Simulation summary

Cs4PaO5 (space group P-1) by r²SCAN -> energy above the convex hull 4 meV per atom, cohesive energy Ec 4.59 eV per atom, calculated density 5.85 g/cc, DFT+SOC formation energy -2.292 eV per atom
GaSc4GeC2 (space group No. 187) by r²SCAN -> E_form -0.7 eV per atom
Pt3RhMg2Si4 (space group No. 115) by r²SCAN -> average atomic basin volume of magnesium from Bader analysis 6.3 Å³, average atomic basin volume of rhodium from Bader analysis 19.0 Å³, average atomic basin volume of platinum from Bader analysis 26.8 Å³, average atomic basin volume of silicon from Bader analysis 12.0 Å³
Au2AgMg8 (space group No. 71) by r²SCAN -> unscreened free-carrier plasma energy ħω_p 6.05 eV, minimum unscreened plasma energy over polarizations 5.59 eV, lowest-energy plasmon 10.46 eV, plasmonic quality factor −ε1/ε2 at 633 nm 0.48, solar-weighted absorptance of an optically thick sample 24 %, T_vis of a 10 nm film 19 %